Calculated properties

Within r²SCAN, heavily hafnium-doped GaN (P63mc, 6.25% of the gallium replaced, 2.7×10²¹ dopant atoms/cm³) (periodically repeated neutral dopants, lattice constants fixed at the undoped r2SCAN values) (remark: the same calculation in HSE06 missed its lab check) is found to have an optical effective mass change with SOC relative to the value without SOC (undoped host, rigid bands, equal electron count) of 0.0 %.